gallium monoarsenide (GaAs), substitutional B on the Ga site neighboring a vacancy on the Ga sublattice, charge -1, spin 1, about Cs symmetry, nucleus: As with 1 B at 2.12 Å and 2 Ga at 2.50 Å, with the most spin by PBEsol on HSE06 geometries (remark: the isotropic part lacks core polarization; in a test radical the isotropic part was over 25% off the all-electron value) -> isotropic hyperfine coupling to arsenic-75 117 MHz, b(⁷⁵As) (anisotropic hf term, A∥ = a + 2b) 46.1 MHz